First-principles data

PBEsol ΔSCF on r²SCAN+rVV10 geometries run on W(110) surface with a 1/2 ML (2×1) oxygen overlayer in threefold sites, surface W atom (bonded to O and 10 W, and to S of the adsorbate; 1.1 Å below the adsorbate-free surface's top heavy atom) beside the adsorbed product of the step H2S → SH* + H* (H2S dissociates at a bond to H), adsorbate coverage of 0.88 per nm² (remark: its lab check passed, but had no case like this; the product may have lower forms) finished: core-level W 4f7/2 binding energy (from the Fermi level, calibrated to one measured line) = 31.55 eV, core-level W 4f7/2 binding-energy shift (relative to the substrate's own line) = 0.16 eV
r²SCAN ΔSCF run on W(110)/a-HfO₂/W(110) stack with 6.2 extra O atoms per nm², W atom (bonded to 1 H at 1.85 Å, 2 O at 2.14 to 2.18 Å and 6 W at 2.70 to 3.29 Å; bonded to the added H; in the electrode's outer plane) at interstitial H (1.2 Å outside the electrode's outer plane) in a stack (remark: atoms' shifts narrowly missed their lab check; one small model of the interface; the stack has a lower, rebuilt form) finished: core-level W 4f7/2 binding energy (from the Fermi level, calibrated to one measured line) = 31.54 eV, core-level W 4f binding-energy shift (relative to the mean line inside the electrode without the defect) = 0.46 eV